Simulation summary

rev-vdW-DF2 gives tetragonal barium titanate in P4mm a directionally averaged hole effective mass (harmonic mean) of 1.166 m_e. HSE06 predicts that Sc2Se2Te in Immm ((001)-plane biaxial strain: +1%, cell clamped out of plane) has a calculated band gap E_g of 1.57 eV.